Simulation summary

compound  space group  case  theory  depairing current density without defects [MA/cm²]
InNb₈Sb  No. 123  spin-orbit: if heavy  derived from Eliashberg theory (on r²SCAN's linear response, with PBEsol's spin-orbit correction)  32
Ni₄ScLuB₄C₂  No. 123  spin-orbit: if heavy  derived from Eliashberg theory (on r²SCAN's linear response, with PBEsol's spin-orbit correction)  227
ReMo₂W  No. 225  spin-orbit: if heavy  derived from Eliashberg theory (on r²SCAN's linear response, with PBEsol's spin-orbit correction)  196
Nb3W  Pmma  -  derived from Eliashberg theory (on r²SCAN's linear response, with PBEsol's spin-orbit correction)  130
Ta4CN  C2/m  -  derived from Eliashberg theory (on r²SCAN's linear response, with PBEsol's spin-orbit correction)  11
TiHfN₂  No. 166  spin-orbit: if heavy  derived from Eliashberg theory (on r²SCAN's linear response, with PBEsol's spin-orbit correction)  143